DFT results

## OH-terminated amorphous InGaZnO4 (6.9 OH nm⁻²), tetrakis(dimethylamido)hafnium adsorbed on a full inhibitor layer of butanethiol (bound by BuSH + OH* → C4H9S* + H2O; 5.2 per nm²), supercell area 1.16 nm², p_gas = 10 Pa
transition-state theory on rev-vdW-DF2//r2SCAN+rVV10 results
remark: not checked against measurements; one patch of a glass that a learned potential made; the slab has a lower form; with estimated vibrations
log10 θeq of the intact molecule at 250 °C, neglecting reactions: -9.7

## OH-terminated amorphous SiO2 (4.1 OH nm⁻²), HfCl4 adsorbed on a full inhibitor layer of butylphosphonic acid (bound by BuPO3H2 + OH* → PC4H10O3* + H2O; 3.4 per nm²), supercell area 1.45 nm², p_gas = 10 Pa
transition-state theory on ωB97M-V//r2SCAN+rVV10 results
remark: not checked against measurements; one patch of a glass that a learned potential made; the slab has a lower form; with estimated vibrations
log10 θeq of the intact molecule at 250 °C, neglecting reactions: 0.0